formula & system & method & remark & C_Q(¹¹⁵In) [MHz] \\
\hline
amorphous InGaZnO4 & In atom (bonded to 5 O; 3.46 Å from the defect) at interstitial H (charge -1; as a hydroxyl; nearest metals Zn at 2.6 Å, Zn at 2.7 Å, In at 2.7 Å, Ga at 3.1 Å and Ga at 3.3 Å) & LAK on r²SCAN geometries & such values missed their lab check, which had only other elements; a learned potential made the glass; metals trap two of the electrons, and in HSE06 such forms are almost never as stable as charge +1; includes a lasting rearrangement of the glass & -252 \\